First-principles data

Formula & Space group & Case & Method & Nearest-neighbor distance of Cu at the dislocation core, charge state -1 [Å] & net atomic charge of Cu at the dislocation core from Löwdin population analysis, charge state -1 [e] & Lowest-energy site to core center distance (q = -1) [Å] & Percentage excess in Voronoi volume, in the pristine core, at its preferred site in charge state -1 [%] \\
\hline
AlAs & F$\bar{4}$3m & Cu_i at the 30° As-core Shockley partial, Burgers vector 1/6⟨112⟩, line along ⟨110⟩, glide plane (111), core structure: glide set, with its core atoms paired along the line, one defect per 16.1 Å of line & r2SCAN & 2.32 & 0.67 & 1.0 & 2.9 \\